Formula & System & Method & Remark & r(P_attacked–O_leaving) [Å] & Distance of the molecule's attacking hydrogen atom from the attacked phosphorus atom [Å] & d(H_attacking–H_transferred) [Å] & Internuclear distance r from the migrating H to the leaving-group O [Å] \\
\hline
P2O5-SiO2 glass with an atomic ratio Si:P of 8:1 (model composition Si$_{32}$P$_4$O$_{74}$) & reaction P-O + H2 → P-H + H-O of one molecule with one P-O bond, at one 1.55 Å bond picked for a low transition state, with the attacked P bonded to 4 O, and the leaving O to 1 P and 1 Si at an angle of 147° to the bond, with the molecule beside it, before it reacts & r²SCAN+rVV10 & the glass is a bond-switching model & 1.55 & 3.84 & 0.75 & 3.37 \\
BPSG with an atomic ratio B:P:Si = 3:2:14 (modeled as Si$_{28}$B$_6$P$_4$O$_{75}$) & reaction P-O + H2 → P-H + H-O of one molecule with one P-O bond, molecule still unreacted next to one typical bond of 1.57 Å, first shell of 4 O around the attacked P and 1 P + 1 Si around the departing O, whose bond angle is 128° & r²SCAN+rVV10 & the glass is a bond-switching model & 1.57 & 3.27 & 0.75 & 4.65 \\